DFT results

formula; functional; interfacial work of separation [J m-2]; shortest film–substrate distance [angstrom]
film of Zr3GeO8(101) on HoNiSb(110); r2SCAN+rVV10; 1.68; 2.10